* alpha-quartz silicon dioxide in P3₂21, S_{O}-Hf_{Si} pair, charge +3, spin 1/2, about C1 symmetry, nucleus: Si with 3 O at 1.59 Å and 1 S at 2.34 Å, 2.34 Å from the atom with the most spin: PBEsol on HSE06 geometries local spin population from Voronoi analysis 0.002 electrons
* AlN (aluminium nitride), Si_{Al}-B_{Al} pair, charge 0, spin 1/2, about C1 symmetry, nucleus: Si with 4 N at 1.69 to 1.80 Å, part of the defect, 3.78 Å from the atom with the most spin: DD-PBE0 on HSE06 geometries local spin population from Voronoi analysis 0.001 electrons
* 4H-carborundum, Ru_{Si} defect, 4H polytype, charge -1, spin 1/2, on the hexagonal site of Si, about Cs symmetry, nucleus: Si with 4 C at 1.87 to 1.90 Å, 3.09 Å from the atom with the most spin, mean of 2 alike: DD-PBE0 on HSE06 geometries local spin population from Voronoi analysis 0.009 electrons
* HfZrO₄ (hafnium zirconate) in Pc, Hᵢ-W_{Hf} pair, polar orthorhombic phase, Hf and Zr in alternate (001) planes, charge -2, spin 1/2, about C1 symmetry, nucleus: Zr with 7 O at 2.03 to 2.35 Å, 3.76 Å from the atom with the most spin: DD-PBE0 on HSE06 geometries local spin population from Voronoi analysis 0.005 electrons